Calculations on an O atom (bonded to 3 In and 1 Ga at 1.87 to 2.34 Å) in low-density a-InGaZnO4 (ρ = 5.24 g/cm³) (quenched, defect-free, sample ID 6) with r2SCAN (remark: such values missed their lab check; a learned potential made the glass) yield a nuclear quadrupole coupling constant C_Q of ¹⁷O of 1.73 MHz and a ηQ of 0.85.